Crystal	Case	Functional	Remark	on-site spring constant k_min of arsenic in the most compliant direction [eV/Å²]	Middle eigenvalue of the on-site force-constant matrix of As [eV/Å²]	on-site force constant of As along the stiffest direction [eV/Å²]
AlN	arsenic substituting for aluminum (AsAl), q = -1, 1 unpaired spin	HSE06	from a small supercell, whose images affect the defect strongly	9.7	15.5	16.3